Compound & System & Method & Remark & Permeation energy barrier ΔE_perm (top of the easiest pathway through the glass, with the free gas as zero) [eV] & Diffusion energy barrier ΔE_diff (top of the easiest pathway through the glass, with the lowest-energy site as zero) [eV] \\
\hline
a-GeSe & one H2O molecule, at one cell's bottleneck, in a ring of 8 Ge and 6 Se atoms, centred 2.29 Å from the nearest atom of the undisturbed glass, closest contact O to Ge 2.09 Å & PBE0-D3(BJ) on r²SCAN+rVV10 geometries & not checked against measurements; a learned potential made the glass; a lower path may be missing & 0.71 & 1.20 \\